Task: estimate the rev-vdW-DF2 result for the Nb_Al defect in the topmost plane of the Al-terminated (100) surface of RuAl (remark: this method missed its lab check on pure metals; run without spin, though it may be magnetic).
Answer: Nb-for-Al substitution energy vs. solid niobium and aluminum 1.02 eV and impurity segregation energy, E(this site) − E(same site type 5.8 Å deep) 1.20 eV